Computed values

Compound  Method  Remark  Result
Sc on InGaP2(110)  r2SCAN meta-GGA  -  interfacial energy γ -4.65 J m⁻²
CuTe contact to Ge (111)  r2SCAN meta-GGA  -  interfacial energy γ 0.18 J m⁻²
double-layer HfGeTe  r²SCAN+rVV10  -  normal stiffness K$_{n}$ 35.7 GPa/nm; tangential stiffness 35.2 GPa/nm; spacing between the closest atomic planes of the two layers 3.029 Å
F-43m CdSe(100) on F-43m CdS(100), fit 2  r²SCAN+rVV10 with HSE06 band edges  -  VBO (CdSe relative to CdS) 0.57 eV
amorphous Hf0.8Y0.2O1.38N0.35 on 4H-SiC  dielectric-dependent PBE0  a learned potential made the glass  calculated insulator bandgap E$_{g}$ 4.762 eV
interface between a-Ga$_{0.8}$Nb$_{0.2}$O$_{1.7}$ and MoS$_{2}$ monolayer  dielectric-dependent PBE0  a learned potential made the glass; this method failed its lab check  calculated insulator bandgap E$_{g}$ 5.406 eV
ThNi$_{2}$ (0001) (P6/mmm) on top of TiN (100) (Fm-3m)  r²SCAN+rVV10  -  work per unit area to separate the interface into two free surfaces 2.50 J m⁻²; shortest interatomic distance across the interface 1.86 Å; Φ(ThNi$_{2}$) − Φ(TiN) 0.94 eV
F-43m BN(110) on F-43m ScAuSn(110)  r²SCAN+rVV10 with HSE06 band edges  -  VBO (BN relative to ScAuSn) -3.37 eV; CBO (BN relative to ScAuSn) 2.27 eV
Ti$_{2}$AlC (0001) (P6$_{3}$/mmc) on top of Ge$_{2}$As$_{2}$Te$_{5}$ (0001) (P-3m1)  r²SCAN+rVV10  this method failed a lab check: work of separation  work per unit area to separate the interface into two free surfaces 2.40 J m⁻²
Zn$_{0.0625}$Cd$_{0.9375}$S$_{0.0625}$Se$_{0.9375}$/In$_{0.1875}$Ga$_{0.8125}$Sb interface (substrate: AlSb(110))  HSE06 + spin-orbit coupling  -  VBO (Zn$_{0.0625}$Cd$_{0.9375}$S$_{0.0625}$Se$_{0.9375}$ relative to In$_{0.1875}$Ga$_{0.8125}$Sb) -1.477 eV; calculated band gap E$_{g}$ of Zn$_{0.0625}$Cd$_{0.9375}$S$_{0.0625}$Se$_{0.9375}$ 1.345 eV; calculated band gap E$_{g}$ of In$_{0.1875}$Ga$_{0.8125}$Sb 0.398 eV
PtGe$_{2}$ (010) (Pnnm) on top of CuCrO$_{2}$ (1-102) (R-3m)  r²SCAN+rVV10  this method failed a lab check: work of separation  work per unit area to separate the interface into two free surfaces 1.44 J m⁻²
CuGaSe$_{2}$ (110) (I-42d)/ZnSiAs$_{2}$ (110) (I-42d) heterointerface  HSE06 hybrid DFT  not checked against measurements  VBO (CuGaSe$_{2}$ relative to ZnSiAs$_{2}$) -0.22 eV; CBO (CuGaSe$_{2}$ relative to ZnSiAs$_{2}$) -0.54 eV